First-principles data

H2 Ho1 I4 La1 (P$\bar{6}$m2); r2SCAN+rVV10 shifted to the HSE06 gap; static refractive index n(0) 2.26; clamped-ion dielectric permittivity ε(∞) 5.09; refractive index n (λ = 589 nm) 2.35; long-wavelength refractive-index anisotropy 0.018; optical birefringence at 589 nm 0.027; Abbe coefficient 18
C13H11N3O3 (Pc); r2SCAN+rVV10 shifted to the HSE06 gap; static refractive index n(0) 2.14; clamped-ion dielectric permittivity ε(∞) 4.56; refractive index n (λ = 589 nm) 3.24; long-wavelength refractive-index anisotropy 0.791; optical birefringence at 589 nm 2.628; optical absorption edge at 1 μm⁻¹ (direct transitions only) 2.13 eV